[RPBE//rev-vdW-DF2] Me-amd loss from adsorbed Al(Me-amd)(CH3) on Al-terminated NiAl(100), giving adsorbed Al(CH3) and adsorbed Me-amd, Me-amd: N,N'-dimethylacetamidinate: activation energy from the adsorbed reactant = 0.51 eV
[HSE06 on r²SCAN geometries] a-InGaZnO (In:Ga:Zn = 1:1:2), In atom (bonded to 6 O; 3.90 Å from the defect) at an O vacancy holding one H (charge -1; as H on metal; the missing O was bonded to 1 Ga and 2 Zn; nearest metals Zn at 1.6 Å, Ga at 1.7 Å, Zn at 2.1 Å, Zn at 3.2 Å and Ga at 3.3 Å) (remark: such values missed their lab check, which had only other elements; a learned potential made the glass; it may ionize in a larger cell; metals trap two of the electrons, and in HSE06 such forms are almost never as stable as charge +1; the sign means little, as η is near 1): indium-115 quadrupolar coupling C_Q = -138 MHz
[r²SCAN] Si2W (No. 139), interstitial fluorine atom (F_{i}), energetically preferred site, F with 1 Si and 1 W neighbors, referenced to F2 gas (remark: not checked against measurements): solution energy without ZPE correction = 2.83 eV, solution energy E_sol including zero-point energy = 2.87 eV
[r²SCAN molecular dynamics] Si0.5Ge0.5(100)-(2×1):H, one H per dimer atom, with an added O areal density of 3.3 nm⁻², recoil ejection of O from the surface, T = 0 K, cell area A = 1.22 nm², outward recoil ⊥ surface, O bound to 2 substrate Si atoms, height −1.36 Å relative to the topmost atom (remark: not checked against measurements): outward kinetic energy of escaped oxygen (estimated, 12.35 eV recoil) = 0.28 eV
[r²SCAN-D4//ωB97X-D3(BJ)] the reactant complex of the gas-phase protolysis Ta(CH3O)5 + N2H4 → Ta(NH2NH)(CH3O)4 + CH3OH, singlet (remark: not checked against measurements): H_rel (298 K, separated reactants as zero) = -79.7 kJ mol⁻¹
[r²SCAN] cubic Y2O3 (Ia-3), Sn on Y's site, on the Y site with 6 O neighbours at a mean 2.28 Å, net spin 0 μB at charge -1 and 1 μB at charge -2 (remark: one charge is never the lowest (negative U); from an extrapolated curve; such barriers missed their lab check, and real ones can be far lower): Marcus barrier height for electron trapping at the defect with charge -1 = 0.29 eV
[DD-PBE0] V_O in amorphous In-Ga-O (In:Ga = 1:5 at. ratio), site mean (remark: a learned potential made the glass; not checked against measurements): (2+/0) defect level below the bottom of the conduction band = 0.59 eV
[B3LYP-D4/C-PCM] Si–O bond-breaking reaction in aqueous H2PO4⁻ etching of strained SiO2, modeled at Si(OH)2-O in the ring cluster Si(OH)2O(SiH2O)2, 3 additional explicit H₂O, etchant at 1 mol L⁻¹, associative reaction path (remark: this method missed its lab check): increase in Gibbs energy at 25 °C across the pair of points setting the barrier in ωB97M-V = 53.0 kJ mol⁻¹
[r²SCAN] amorphous In-Zn mixed oxide with a molar In-to-Zn ratio of 1:2, In atom (bonded to 6 O; 3.95 Å from the defect) at an O vacancy (charge +2; the missing O was bonded to 2 In and 2 Zn; nearest metals In at 2.2 Å, Zn at 2.2 Å, In at 2.3 Å, Zn at 2.8 Å and Zn at 3.4 Å) (remark: such values missed their lab check, which had only other elements; a learned potential made the glass): indium-115 quadrupolar coupling C_Q = 339 MHz, asymmetry parameter η of the electric field gradient tensor = 0.22
[DD-PBE0 on HSE06 geometries] wurtzite GaN (No. 186), manganese atom occupying a gallium lattice site neighboring a magnesium atom occupying a gallium lattice site (Mn_{Ga}–Mg_{Ga}), charge -1, spin 2, about Cs symmetry, nucleus: Ga with 4 N at 1.95 to 1.96 Å, 3.17 Å from the atom with the most spin, mean of 2 alike (remark: the isotropic part lacks core polarization): ⁶⁹Ga isotropic hyperfine coupling = 9.39 MHz, b(⁶⁹Ga) (axial hf term, A∥ = a + 2b) = 0.67 MHz
[r²SCAN+rVV10] hydroxylated m-HfO2(-111) with 2.3 terminal and 2.3 bridging OH per nm², reaction O-H* + SnBr4 → O-SnBr3* + HBr (first ligand exchange), simulation cell of area 1.31 nm²: vacuum-aligned highest occupied eigenvalue of the initial slab = -7.02 eV, lowest unoccupied orbital energy of the unreacted slab on the vacuum scale = -2.18 eV, slab HOMO energy vs. vacuum after reaction (any gas-phase product removed) = -7.34 eV, vacuum-referenced LUMO level of the slab after the step and desorption of any gaseous product = -3.88 eV
[LAK on r²SCAN geometries] a-InGaZnO (In:Ga:Zn = 5:1:6), Ga atom (bonded to 4 O at 1.81 to 1.89 Å), melt-quench model no. 7, without defects (remark: such values missed their lab check; a learned potential made the glass): ⁷¹Ga quadrupolar coupling constant C_Q = -16.6 MHz
[HISS] interstitial O atom in the vicinity of the a-HfO2/a-InGaZnO4 interface, 0.8 Å into the amorphous InGaZnO4 from interface 2, bonded to 1 Hf + 1 In + 1 O at charge +1, bonded to 1 Ga + 2 Hf at charge -2 (remark: one site in one model; includes a wider rearrangement of the stack; the defect moves or rebonds away from this site; not converged with the cell's size; its depth differs with its charge; the same calculation in HSE06 missed its lab check): effective U for charge state -1 = -1.89 eV
[HISS] an O vacancy with 2 N in place of 2 O beside it near the interface of amorphous Al2O3 on amorphous InGaZnO4, 0.6 Å into the amorphous Al2O3 from interface 1 (remark: one site in one model; involves a charge at which two N have bonded as N2 or its anion; includes a wider rearrangement of the stack; an unsure charge correction; the same calculation in HSE06 missed its lab check): +6/0 CTL referenced to the VBM of amorphous InGaZnO4 = 2.88 eV
[r²SCAN] a-InGaZnO (In:Ga:Zn = 1:3:6), Ga atom (bonded to 4 O; 3.96 Å from the defect) at an O vacancy holding one H (charge +1; as H on metal; the missing O was bonded to 4 Zn; nearest metals Zn at 2.0 Å, Zn at 2.0 Å, Zn at 2.9 Å, Zn at 2.9 Å and Zn at 3.3 Å) (remark: not checked against measurements; a learned potential made the glass; without the cell's charged background, about 0.2 eV higher per unit of positive charge; with the core hole its sign may differ): initial-state Ga 1s core-level binding energy shift relative to the Ga average in the defect-free film = -0.27 eV, initial-state gallium 1s core-electron binding energy minus that of the same atom without the defect = 0.00 eV
[HSE06] near-interfacial oxygen vacancy in the Al2O3/GaN(0001) system, Al2O3/GaN interface #1 (Ga-polar, (0001)), 2.7 Å on the amorphous Al2O3 side (remark: one site in one model; a metastable level; a nearby site is lower; a lower state of another sort isn't counted; the carrier is trapped on other atoms nearby; this method missed its lab check): thermodynamic charge-state transition energy (+1/0) from the valence band top of GaN = 2.88 eV
[harmonic transition-state theory on r²SCAN+rVV10//rev-vdW-DF2] the reaction Mo(PhMe)2* → Mo(cyclo[C(CH2)CHCHCHCHCH])(PhMe)* + H* on Mo(110) (remark: the same calculation in rev-vdW-DF2 missed its lab check on barriers; an adsorbate's ring lies on the surface, and has nearly left its metal): log₁₀(k_−1/s⁻¹), reverse step, per site with θ = 1 for each reacting adsorbate, T = 300 °C = -24.7
[RPBE//rev-vdW-DF2] dissociation of adsorbed CH3N(CH2)CH2 into adsorbed CH2N(CH2)CH2 and H on Pt(111): activation energy from the adsorbed reactant = 0.75 eV
[HSE06 ΔSCF on r²SCAN+rVV10 geometries] α-cristobalite SiO2(101) with 4.9 single silanols per nm², C atom (in a molecule with no bond to the surface; bonded to H, 2 C and Ru; C-C 1.41 to 1.42 Å, C-Ru 2.22 Å; one of 6 alike) of intact adsorbed (benzene)(1,3-cyclohexadiene)ruthenium, coverage 0.61 per nm² (remark: not checked against measurements): core-level C 1s binding-energy shift (relative to C bonded to H, 2 C and Ru in gaseous Ru(C6H6)(chd), a mean over 6 such atoms) = 0.06 eV
[HSE06] monoclinic Ga2O3, tungsten atom occupying a gallium lattice site (W_{Ga}), charge 0, spin 3/2, on the Ga site with 6 O at a mean 2.00 Å, about Cs symmetry, nucleus: W with 6 O at 2.07 to 2.14 Å, part of the defect and with the most spin: ∫(ρ↑ − ρ↓) dV over the atom's Voronoi cell = 2.296 electrons, site-projected net spin of s character (PAW sphere) = 0.120 electrons, p-orbital spin population in the atom's PAW sphere = 0.004 electrons, d contribution to the site's PAW-sphere spin magnetisation = 2.161 electrons, f-projected spin magnetization within the atom's PAW sphere = 0.002 electrons
[CCSD(T) with a fixed core hole on r²SCAN+rVV10 geometries] gaseous dichlorodimethylsilane (SiMe2Cl2), Si atom (bonded to 2 C and 2 Cl), isolated molecule: Si 2p3/2 XPS peak shift in binding energy, referenced to Si with 4 bonded H neighbours in SiH4 vapour = 0.91 eV
[r²SCAN] amorphous In-Ga mixed oxide with a molar In-to-Ga ratio of 1:1, O atom (bonded to 4 In; to 2 In and 1 Ga without the defect; 3.09 Å from the defect) at an O vacancy holding one H (charge -1; as H on metal; the missing O was bonded to 1 In and 2 Ga; nearest metals Ga at 2.0 Å, Ga at 2.2 Å, In at 2.3 Å, In at 2.8 Å and In at 3.5 Å) (remark: not checked against measurements; a learned potential made the glass; metals trap two of the electrons, and in HSE06 such forms are almost never as stable as charge +1; includes a lasting rearrangement of the glass; without the cell's charged background, about 0.2 eV higher per unit of positive charge; with the core hole its sign may differ): initial-state O 1s core-level binding energy shift relative to the O average in the defect-free film = -0.30 eV, initial-state oxygen 1s core-electron binding energy minus that of the same atom without the defect = -0.04 eV
[PBEsol] tetragonal (P42/nmc) ZrO2 with Al on 3.12% of the cation sites and V on 3.12% of the cation sites, stress-free, one quasi-random Zr30AlVO64 cell (remark: the same calculation in r2SCAN+rVV10 missed its lab check): energy referenced to the polar Pca21 structure = -5.0 meV per formula unit
[HSE06] HfO4Zr (No. 7), yttrium atom occupying a hafnium lattice site neighboring an aluminum atom occupying a hafnium lattice site (Y_{Hf}–Al_{Hf}), polar orthorhombic phase, Hf and Zr in alternate (001) planes, charge -1, spin 1/2, about C1 symmetry, nucleus: Y with 7 O at 2.14 to 2.56 Å, part of the defect, 2.56 Å from the atom with the most spin (remark: this charge is never the stable one; the isotropic part lacks core polarization): ⁸⁹Y HFC principal value (smallest in magnitude) = 0.85 MHz, intermediate-magnitude principal value of the ⁸⁹Y hyperfine tensor = 0.89 MHz, largest-magnitude principal value of the ⁸⁹Y hyperfine tensor = -1.97 MHz